Formula, Space group, Method, Remark, net magnetic moment μ [μB per atom]
Co₂Pt, Immm, r²SCAN, -, 1.45
Pr₂RuZn₄, P4/nmm, r²SCAN, 4f moments left out, 0.00